DFT results

Within r2SCAN+D3(BJ), C$_{12}$H$_4$Cl$_4$S$_4$ (P2$_1$/c, monoclinic) is found to have a shortest distance from C to its first shell of neighbours of 1.080 Å and a longest distance from C to its first shell of neighbours of 1.417 Å.
In3GaN3Sb (Amm2) was studied in PBEsol, where its lowest optical phonon at the zone centre (negative if imaginary) equals 54.23 cm⁻¹.
the Co-In compound Co$_2$In (P6$_3$/mmc, hexagonal) was studied in PBEsol, where its volume equals 13 Å³/atom.
ThTeF$_2$ (Pmmn, orthorhombic) was studied in HSE06, where its computed smallest direct gap equals 2.165 eV.
Within r2SCAN, the Ti-Ir-Cu-In compound TiIrCuIn (F-43m, cubic) (+1.6% (111) biaxial strain, out-of-plane dimension fixed) is found to have a density of states within about 0.2 eV of the Fermi level of 0.807 states/eV per atom, a mean Fermi velocity of 3.072 10⁵ m/s, an energy relative to the unstrained cell of 9.077 meV/atom and a mean in-plane stress, positive in tension of 5.821 GPa.
gold tin antimonide (Au$_2$SnSb) (Imma, orthorhombic) was studied in r2SCAN, where its formation energy equals -0.1 eV/atom.
Within optB86b-vdW, Ge$_2$MnSe$_4$ (C2/m, monoclinic) (parallel (FM) spin order) is found to have a volume of 22 Å³/atom.
Within HSE06, copper bismuth scandium selenide (Cu$_2$BiScSe$_4$) (Amm2, orthorhombic) is found to have a density of 5.707 g/cm³ and a mean distance to the nearest neighbour of 2.509 Å.
ScTaPt4Ga2 (P-6m2) (at 9 GPa) was studied in r2SCAN, where its change in volume equals -4.105 %.
Within r2SCAN, the Ru-Co-Ni compound Ru$_2$Co$_2$Ni$_3$ (Cmmm, orthorhombic) (using the Fe$_2$Co$_2$Ni$_3$ cell parameters) is found to have a magnetic moment of 1.0 μB/atom.
Within WC, ZrNbC2 (P-6m2) (at 5 GPa) is found to have a density of states within about 0.2 eV of the Fermi level of 0.506 states/eV per atom and a mean Fermi velocity of 4.440 10⁵ m/s.
Within PBEsol, barium cobalt nickel antimonide (Ba$_2$CoNiSb$_2$) (P-6m2, hexagonal) is found to have a transverse speed of sound in a polycrystal of 1.892 km/s and an elastic Debye temperature of 210.2 K.
Within SG4, the Nb-Cu compound NbCu$_2$ (I4/mmm, tetragonal) (using the MoCu$_2$ cell parameters) is found to have an elastic Debye temperature of 393.1 K.
Within r2SCAN, ZnN6 (C2) (-3% biaxial strain in the (001) plane) (remark: doubtful) is found to have an electron effective mass of 0.97 m_e.
Within LDA, Li2MgCoN2 (R3m) (remark: not the ground state) is found to have a density of states within about 0.2 eV of the Fermi level of 0.447 states/eV per atom, a spin polarisation near the Fermi level of -24.82 % and a largest spin moment on one atom of 1.569 μB.
lanthanum tantalum sulfide (La$_3$TaS$_7$) (Cmcm, orthorhombic) (+3% equibiaxial strain in (001)) was studied in PBEsol, where its energy relative to the unstrained cell equals 17.02 meV/atom and its mean in-plane stress, positive in tension equals 3.983 GPa.
Within PBEsol, lead silicide (PbSi$_3$) (P-4m2, tetragonal) is found to have a formation energy of 0.3 eV/atom.
Within PBEsol, SnGe$_2$C$_3$Si$_2$ (P1, triclinic) (+1.2% equibiaxial strain in (001)) is found to have a volume of 14 Å³/atom.
ordered Zr$_{0.5}$Ti$_{2.5}$S$_4$ (Cmmm, orthorhombic) (ε_[001] = -1.5%, uniaxial) was studied in GFN1-xTB (tight binding), where its density of states within about 0.4 eV of the Fermi level equals 2.932 states/eV per atom.
Within AM05, In$_2$B$_2$N$_3$Sb (Imm2, orthorhombic) (remark: doubtful: it includes the strain energy of another functional's geometry) is found to have a formation energy of 0.1 eV/atom.
Ca$_3$MgTe$_4$O$_{16}$ (C2, monoclinic) was studied in DD-PBE0, where its computed band gap equals 4.4 eV.
C$_6$H$_6$AlIO$_2$ (P-1, triclinic) (at 1 GPa) was studied in HSE06+D3, where its computed band gap equals 3.9 eV.
Within r2SCAN, SnGe$_8$C (R3m, rhombohedral) (remark: doubtful: the k-mesh, or the interpolation on it, may be too coarse) is found to have a density of states within about 0.2 eV of the Fermi level of 0.076 states/eV per atom.
Within MACE-MPA-0 (machine-learned potential), In4BAs4Sb (R3m) is found to have a formation energy of 0.1 eV/atom.
Within r2SCAN, CH5NSe2 (Pc) (at 4 GPa) is found to have a computed band gap of 0.9 eV.
Within PBEsol, Ga3AlNSb3 (R3m) is found to have a computed band gap of 0.0 eV.
SnSTe (Pm, monoclinic) (Pm-ordered, unlike-pair fraction 43%) was studied in HSE06 (remark: doubtful: it includes the strain energy of another functional's geometry), where its energy relative to the Aem2 order equals -37.73 meV/atom.
Within PET-OMat-S (machine-learned potential), the Zr-Ti-Cu compound Zr$_2$TiCu$_3$ (P4/mmm, tetragonal) is found to have a formation energy of -0.1 eV/atom.
Within r2SCAN, niobium molybdenum chromium nitride (NbMo$_2$CrN$_4$) (P3m1, trigonal) (P3m1-ordered, unlike-pair fraction 9%) is found to have a density of states within about 0.4 eV of the Fermi level of 0.549 states/eV per atom.
the Nb-W-V compound Nb$_5$WV$_4$ (P4/mmm, tetragonal) was studied in PET-OMat-S (machine-learned potential) (remark: without LO-TO splitting), where its highest zone-center phonon equals 236 cm-1.
Within revM11, cesium copper zirconium telluride (Cs$_2$Cu$_2$ZrTe$_4$) (C222, orthorhombic) is found to have a computed smallest direct gap of 6.760 eV.
Ca$_2$WSeO$_8$ (P2/c, monoclinic) was studied in N12-SX, where its computed smallest direct gap equals 5.999 eV.